DFT results

bcc SF6 by rev-vdW-DF2 -> lowest Γ-point phonon frequency excluding acoustic modes (imaginary reported as negative) -40.19 cm^-1
Ba2IrCu (space group R3m, No. 160) by PET-OMAD-S (machine-learned potential) -> lowest Γ-point phonon frequency excluding acoustic modes (imaginary reported as negative) 52.89 cm^-1